DFT results

LiPoO2Br (P21/m), (001) surface, 7.2 Å film by r2SCAN+D3(BJ)-ATM → ionization potential 6.0 eV
In7N2PAs4 (Imm2, No. 44), neutral P_In center (site 5 of 7), 28 atoms per supercell by r2SCAN → largest shift of a host atom 0.650 Å
CsCl-type FeSi, Os_Fe center, Os doping level: 12.5% by PBEsol → density of states within about 0.4 eV of the Fermi level 0.434 states/eV per atom
Fe3Ge (Pm-3m), (111) surface, 8.3 Å film by WC → net moment 1.6 μB per atom
Zr4CuC2 (Cmcm, No. 63) by r2SCAN → lattice constant a 3.384 Å, lattice constant b 11.21 Å, lattice constant c 11.87 Å
PtVMoSe6 (Cm), sheet, 2 layers by rVV10 → density of states within about 0.2 eV of the Fermi level 0.468 states/eV per atom
ordered Ta2Ge0.5Si0.5, (101) film, approximately 8 Å thick by r2SCAN → calculated band gap 0.0 eV
ordered Ga0.5Al0.5P0.25As0.75 (Fmm2, No. 42), neutral V_Al center, 40 atoms per supercell by HSE06 → calculated widest gap near the Fermi level 1.568 eV, calculated gap between filled and empty levels 0.000 eV